Computed values

Q: What does rev-vdW-DF2//r2SCAN+rVV10 give for the reaction [C4H7O]* + Hf(NEtMe)4 → NEtMe* + [C4H7O]Hf(NEtMe)3* (Hf(NEtMe)4 = tetrakis(ethylmethylamido)hafnium) at a full inhibitor layer of butanal (bound by butanal → C4H7O* + ½ H2; 3.8 per nm²) on bare (0001) face of ruthenium (in-plane cell area 1.57 nm²) (remark: not checked against measurements; a product has no bond to the surface, and might desorb)?
A: The reaction energy from the separated reactants to the adsorbed products is 0.14 eV.